A Hf atom (in C7H11HfN; bonded to N and 5 C, and to 2 O of the surface) of the adsorbed product of the step O-H* + O-Hf(C5H5)(NMe2)2* → (O)2Hf(C5H5)(NMe2)* + HNMe2 (earlier: HfCp(NMe2)3 binds at O-H and loses NMe2 as HNMe2) on hydroxylated m-ZrO$_2$($\bar{1}$11) at a bridging OH coverage of 4.5 nm⁻² (surface coverage 0.75 nm⁻²) was studied in r²SCAN+rVV10 (remark: the product may have lower forms), where its Hf-N bond distance equals 2.12 angstrom, its minimum bond distance r$_{min}$(Hf–C) equals 2.53 angstrom, its longest Hf–C bond length equals 2.55 angstrom, its shortest Hf–O bond length to the surface equals 1.90 angstrom, its maximum Hf–O bond distance to the substrate equals 1.96 angstrom and its height along the surface normal, measured from the adsorbate-free slab's topmost heavy atom equals 1.1 angstrom.